rhombohedral CaLa2O6Sn (R-3, No. 148) by r2SCAN -> density-of-states mass of the electrons 0.80 mₑ, density-of-states mass of the holes 3.14 mₑ, electrons' least distance to the next band, among the states near their edge 0.04 eV, electron mass in the lightest direction 0.64 mₑ, electron mass in the heaviest direction 1.03 mₑ, distance from the electrons' edge to the other spin's 0.00 eV
monoclinic La2MgO6Sn (P21/c, No. 14) by r2SCAN -> density-of-states mass of the electrons 0.68 mₑ, density-of-states mass of the holes 1.72 mₑ, electrons' least distance to the next band, among the states near their edge 0.47 eV, electron mass in the lightest direction 0.58 mₑ, electron mass in the heaviest direction 0.84 mₑ, distance from the electrons' edge to the other spin's 0.00 eV
orthorhombic calcium titanate (Pnma, No. 62) by r2SCAN+rVV10 -> density-of-states mass of the electrons 1.63 mₑ, density-of-states mass of the holes 6.09 mₑ, electrons' least distance to the next band, among the states near their edge 0.00 eV, electron mass in the lightest direction 0.74 mₑ, electron mass in the heaviest direction 1.09 mₑ, distance from the electrons' edge to the other spin's 0.00 eV
rhombohedral N2SrZr (R-3m, No. 166) by r2SCAN -> density-of-states mass of the electrons 0.79 mₑ, density-of-states mass of the holes 0.96 mₑ, electrons' least distance to the next band, among the states near their edge 4.24 eV, electron mass in the lightest direction 0.28 mₑ, electron mass in the heaviest direction 0.30 mₑ, distance from the electrons' edge to the other spin's 0.00 eV
CaGeSe2 (P21/c) by r2SCAN+rVV10, without spin-orbit coupling, at 300 K -> density-of-states mass of the electrons 0.49 mₑ, density-of-states mass of the holes 0.39 mₑ
orthorhombic CMg4N4 (Pnma, No. 62) by r2SCAN -> density-of-states mass of the electrons 0.45 mₑ, density-of-states mass of the holes 3.18 mₑ, electrons' least distance to the next band, among the states near their edge 0.65 eV, electron mass in the lightest direction 0.38 mₑ, electron mass in the heaviest direction 0.54 mₑ, distance from the electrons' edge to the other spin's 0.00 eV
ZrSnO4 (P2/c) by r2SCAN+rVV10 -> density-of-states mass of the electrons 1.50 mₑ, density-of-states mass of the holes 4.42 mₑ, electrons' least distance to the next band, among the states near their edge 0.32 eV, electron mass in the lightest direction 0.67 mₑ, electron mass in the heaviest direction 1.59 mₑ, distance from the electrons' edge to the other spin's 0.00 eV
cubic strontium metasilicate (SrSiO3) (Pm-3m, No. 221) by r2SCAN -> density-of-states mass of the electrons 0.34 mₑ, density-of-states mass of the holes 4.28 mₑ, electrons' least distance to the next band, among the states near their edge 2.62 eV, electron mass in the lightest direction 0.34 mₑ, electron mass in the heaviest direction 0.34 mₑ, distance from the electrons' edge to the other spin's 0.00 eV
tetragonal AsNaZn (P4/nmm, No. 129) by r2SCAN+rVV10 -> density-of-states mass of the electrons 0.49 mₑ, density-of-states mass of the holes 1.78 mₑ, electrons' least distance to the next band, among the states near their edge 0.13 eV, electron mass in the lightest direction 0.17 mₑ, electron mass in the heaviest direction 5.07 mₑ, distance from the electrons' edge to the other spin's 0.00 eV
orthorhombic B2Ni5O10Zr (Pnma, No. 62) by r2SCAN+U, at 300 K -> density-of-states mass of the electrons 10.18 mₑ, density-of-states mass of the holes 4.68 mₑ
triclinic MoNb2O8 (P1, No. 1) by r2SCAN+rVV10 -> density-of-states mass of the electrons 1.32 mₑ, density-of-states mass of the holes 3.82 mₑ, electrons' least distance to the next band, among the states near their edge 0.23 eV, electron mass in the lightest direction 0.89 mₑ, electron mass in the heaviest direction 2.47 mₑ, distance from the electrons' edge to the other spin's 0.00 eV
zinc-blende magnesium selenide by r2SCAN+rVV10, without spin-orbit coupling, at 300 K -> density-of-states mass of the electrons 0.22 mₑ, density-of-states mass of the holes 4.92 mₑ
ilmenite cadmium titanate (R-3, No. 148) by r2SCAN -> density-of-states mass of the electrons 8.38 mₑ, density-of-states mass of the holes 10.08 mₑ, electrons' least distance to the next band, among the states near their edge 0.38 eV, electron mass in the lightest direction 1.33 mₑ, electron mass in the heaviest direction 3.77 mₑ, distance from the electrons' edge to the other spin's 0.00 eV
rhombohedral Al2O5Zn2 (R3m, No. 160) by r2SCAN, without spin-orbit coupling, at 300 K -> density-of-states mass of the electrons 0.34 mₑ, density-of-states mass of the holes 5.94 mₑ
rhombohedral Mg3MoO6 (R-3, No. 148) by r2SCAN+rVV10 -> density-of-states mass of the electrons 8.60 mₑ, density-of-states mass of the holes 8.99 mₑ, electrons' least distance to the next band, among the states near their edge 0.00 eV, electron mass in the lightest direction 2.93 mₑ, electron mass in the heaviest direction 3.57 mₑ, distance from the electrons' edge to the other spin's 0.00 eV
β-lithium beryllium silicate by r2SCAN+rVV10 -> density-of-states mass of the electrons 0.56 mₑ, density-of-states mass of the holes 3.96 mₑ, electrons' least distance to the next band, among the states near their edge 2.50 eV, electron mass in the lightest direction 0.56 mₑ, electron mass in the heaviest direction 0.58 mₑ, distance from the electrons' edge to the other spin's 0.00 eV
rhombohedral HgMgO2 (R-3m, No. 166) by r2SCAN -> density-of-states mass of the electrons 1.90 mₑ, density-of-states mass of the holes 4.50 mₑ, electrons' least distance to the next band, among the states near their edge 2.75 eV, electron mass in the lightest direction 0.37 mₑ, electron mass in the heaviest direction 1.15 mₑ, distance from the electrons' edge to the other spin's 0.00 eV
RbLaW2O8 (C2/m) by r2SCAN+rVV10 -> density-of-states mass of the electrons 9.28 mₑ, density-of-states mass of the holes 7.22 mₑ, electrons' least distance to the next band, among the states near their edge 0.00 eV, electron mass in the lightest direction 4.99 mₑ, electron mass in the heaviest direction 10.07 mₑ, distance from the electrons' edge to the other spin's 0.00 eV
tetragonal Ca4O5Zn (I4, No. 79) by r2SCAN -> density-of-states mass of the electrons 0.44 mₑ, density-of-states mass of the holes 15.33 mₑ, electrons' least distance to the next band, among the states near their edge 1.98 eV, electron mass in the lightest direction 0.45 mₑ, electron mass in the heaviest direction 0.46 mₑ, distance from the electrons' edge to the other spin's 0.00 eV
monoclinic HfO5Te (C2/c, No. 15) by r2SCAN -> density-of-states mass of the electrons 0.63 mₑ, density-of-states mass of the holes 2.26 mₑ, electrons' least distance to the next band, among the states near their edge 1.93 eV, electron mass in the lightest direction 0.35 mₑ, electron mass in the heaviest direction 1.18 mₑ, distance from the electrons' edge to the other spin's 0.00 eV
ZnBeO2 (I-42d) by r2SCAN+rVV10 -> density-of-states mass of the electrons 0.38 mₑ, density-of-states mass of the holes 2.13 mₑ, electrons' least distance to the next band, among the states near their edge 2.88 eV, electron mass in the lightest direction 0.38 mₑ, electron mass in the heaviest direction 0.40 mₑ, distance from the electrons' edge to the other spin's 0.00 eV
orthorhombic Ga2GeO5 (Cmcm, No. 63) by a calculation of effective masses (r2SCAN on HSE06's structure, without spin-orbit coupling) -> density-of-states mass of the electrons 0.28 mₑ, density-of-states mass of the holes 4.30 mₑ, mean hole mass 1.60 mₑ, electrons' least distance to the next band, among the states near their edge 2.17 eV, electron mass in the lightest direction 0.28 mₑ, electron mass in the heaviest direction 0.30 mₑ
MgAl2GeN4 (I-42m) by a calculation of effective masses (r2SCAN on HSE06's structure, without spin-orbit coupling) -> density-of-states mass of the electrons 0.39 mₑ, density-of-states mass of the holes 6.51 mₑ, mean hole mass 2.03 mₑ, electrons' least distance to the next band, among the states near their edge 0.07 eV, electron mass in the lightest direction 0.30 mₑ, electron mass in the heaviest direction 0.59 mₑ
Na2BeB2O5 (C2/c) by r2SCAN+rVV10 -> density-of-states mass of the electrons 0.56 mₑ, density-of-states mass of the holes 15.31 mₑ, electrons' least distance to the next band, among the states near their edge 1.56 eV, electron mass in the lightest direction 0.45 mₑ, electron mass in the heaviest direction 0.70 mₑ, distance from the electrons' edge to the other spin's 0.00 eV
BiGeTe3 (P-31m) by r2SCAN+rVV10 -> density-of-states mass of the electrons 0.33 mₑ, density-of-states mass of the holes 0.78 mₑ, electrons' least distance to the next band, among the states near their edge 0.61 eV, electron mass in the lightest direction 0.18 mₑ, electron mass in the heaviest direction 0.22 mₑ, distance from the electrons' edge to the other spin's 0.00 eV
orthorhombic Cd2S3Zn (Cmc21, No. 36) by r2SCAN+rVV10, without spin-orbit coupling, at 300 K -> density-of-states mass of the electrons 0.17 mₑ, density-of-states mass of the holes 1.66 mₑ
rhombohedral Cu3SeTe3V (R3m, No. 160) by r2SCAN+rVV10 -> density-of-states mass of the electrons 4.32 mₑ, density-of-states mass of the holes 0.44 mₑ, electrons' least distance to the next band, among the states near their edge 0.00 eV, electron mass in the lightest direction 2.03 mₑ, electron mass in the heaviest direction 2.10 mₑ, distance from the electrons' edge to the other spin's 0.00 eV
tetragonal BeN4Si2Zn (I-4, No. 82) by r2SCAN -> density-of-states mass of the electrons 0.46 mₑ, density-of-states mass of the holes 5.28 mₑ, electrons' least distance to the next band, among the states near their edge 0.96 eV, electron mass in the lightest direction 0.37 mₑ, electron mass in the heaviest direction 0.70 mₑ, distance from the electrons' edge to the other spin's 0.00 eV
La2CoGaO6 (R-3) by r2SCAN+rVV10 -> density-of-states mass of the electrons 2.34 mₑ, density-of-states mass of the holes 8.48 mₑ, electrons' least distance to the next band, among the states near their edge 1.17 eV, electron mass in the lightest direction 1.08 mₑ, electron mass in the heaviest direction 1.17 mₑ, distance from the electrons' edge to the other spin's 0.00 eV
tetragonal Ba3O6Y2 (I4/mmm, No. 139) by a calculation of effective masses (r2SCAN on HSE06's structure, without spin-orbit coupling) -> density-of-states mass of the electrons 2.29 mₑ, density-of-states mass of the holes 2.71 mₑ, mean hole mass 1.70 mₑ, electrons' least distance to the next band, among the states near their edge 1.89 eV, electron mass in the lightest direction 0.87 mₑ, distance from the electrons' edge to the other spin's 0.00 eV
wurtzite gallium phosphide by r2SCAN, without spin-orbit coupling, at 300 K -> density-of-states mass of the electrons 1.05 mₑ, density-of-states mass of the holes 0.98 mₑ
Cu2AlBSe4 (I-4) by r2SCAN -> density-of-states mass of the electrons 0.18 mₑ, density-of-states mass of the holes 1.02 mₑ, electrons' least distance to the next band, among the states near their edge 0.05 eV, electron mass in the lightest direction 0.18 mₑ, electron mass in the heaviest direction 0.20 mₑ, distance from the electrons' edge to the other spin's 0.00 eV